DFT results

Within DFT (r2SCAN), Al3PAs2 (I-4m2) is found to have a total (electronic + ionic) dielectric constant of 10.
Experimentally, GaAs (F-43m) has a band gap of 1.43 eV (zincblende). zinc-blende GaAs (F-43m) was studied in LAK, where its calculated bandgap energy equals 1.0 eV.